orthorhombic S1 Sb2 Se2 (#62) | r2SCAN+rVV10 | bulk modulus K: 25 GPa
Cs2AgNiO4 (Amm2) | r2SCAN+U | maximum on-site magnetic moment: 0.86 Bohr magnetons | saturation magnetization: 0.00 T | E(lowest non-FM order) − E(FM): -1 meV per magnetic atom
hexagonal Ca1 Li1 Sn1 (#194) | DFT-PBEsol | net magnetization: 0.00 μB/atom
monoclinic Ca2 O7 V2 (#12) | r2SCAN+U | density: 3.02 g/cm^3 | formation energy with respect to competing phases: -47 meV per atom
chalcopyrite AgAlS2 (I-42d) | DFT-HSE06 | computed bandgap energy: 3.14 eV; vs observed: band gap 3.13 eV (chalcopyrite)
orthorhombic ordered Sc₀.₅Al₀.₅N (#33) | DFT-r2SCAN | maximum electromechanical coupling coefficient k_t²: 29.3 % | maximum longitudinal piezoelectric strain coefficient: 47.5 pC/N | maximum longitudinal piezoelectric stress coefficient: 3.03 C/m2 | maximum effective transverse piezoelectric coefficient e31,f: 3.58 C/m2 | maximum piezoelectric voltage constant g33: 154.0 mV m/N | (e31,f²/ε)_max: 66.2 GPa
KBaBiHgO6 (I-4m2) | DFT-r2SCAN | net magnetization: 0.00 μB/atom
monoclinic Nb1 O6 Ti1 V1 (#8) | DFT-r2SCAN | computed bandgap energy: 0.41 eV